Computed values

At the r²SCAN+rVV10 level, the ligand transfer F* + Al(CH3)3 → CH3* + AlF(CH3)2, which hands CH3 to a top Zr atom (originally bonded to 6 F; already with 2 CH3 in place of as many F) on (100) surface of β-ZrF4 (1.54 nm² surface cell) (remark: the ligand ends on another atom) shows a C-Zr distance after reaction between the atoms meant to be bonded of 3.89 Å.